{"compound": "FePS3 (iron phosphorus trisulfide)", "space_group": "C2/m", "method": "DFT (PBE)", "magnetization M [μB per atom]": 0.8}
{"compound": "LaMn2Si2", "space_group": "I4/mmm", "system": "(101) surface, 7.4 Å film", "method": "DFT (PBEsol)", "magnetization M [μB per atom]": 0.9}